DFT results

Fe2NiPt [I-4m2] was studied in r2SCAN, where its anisotropy field μ0H_a (r2SCAN) equals 1.6 T, its hardness parameter κ calculated with r2SCAN equals 0.68, its theoretical maximum energy product (r2SCAN) equals 556 kJ/m³ and its magnetization μ_0M (r2SCAN) equals 1.67 T.
ordered MoMn2Ga0.5Al0.5 [R-3m] was studied in r2SCAN, where its anisotropy field μ0H_a (r2SCAN) equals 0.0 T, its hardness parameter κ calculated with r2SCAN equals 0.00, its theoretical maximum energy product (r2SCAN) equals 0 kJ/m³ and its magnetization μ_0M (r2SCAN) equals 1.09 T.
Fe3Co2Ga [P4/mmm] was studied in r2SCAN, where its anisotropy field μ0H_a (r2SCAN) equals 0.6 T, its hardness parameter κ calculated with r2SCAN equals 0.41, its theoretical maximum energy product (r2SCAN) equals 630 kJ/m³ and its magnetization μ_0M (r2SCAN) equals 1.89 T.